Computed values

r2SCAN meta-GGA gives the La-Pt-In compound La2Pt2In [Cmmm] an ε′(633 nm) of -1.3 and an ε_2 at 633 nm of 14.

r2SCAN meta-GGA predicts that the Mg-Pt-In compound Mg3Pt4In [I4/mmm] has an ε′(633 nm) of -5.8 and an ε_2 at 633 nm of 15.

r2SCAN meta-GGA predicts that Ti6GeBi2 [P-62m] has an ε′(633 nm) of -1.7 and an ε_2 at 633 nm of 15.

r2SCAN meta-GGA predicts that the W-Rh-Pt compound W2RhPt2 [C2/m] has an ε′(633 nm) of -2.1 and an ε_2 at 633 nm of 28.

r2SCAN meta-GGA predicts that the V-W-Ru compound V3WRu2 [P4/mmm] has an ε′(633 nm) of 6.8 and an ε_2 at 633 nm of 33.

r2SCAN meta-GGA predicts that the Ni-Cu-Ga-Al compound NiCuGaAl [F-43m] has an ε′(633 nm) of 5.1 and an ε_2 at 633 nm of 27.

r2SCAN meta-GGA predicts that the Ir-Be compound IrBe2 [Cmcm] has an ε′(633 nm) of 4.2 and an ε_2 at 633 nm of 15.

r2SCAN meta-GGA predicts that the Mg-Au-Al compound Mg5Au6Al [Immm] has an ε′(633 nm) of -32 and an ε_2 at 633 nm of 18.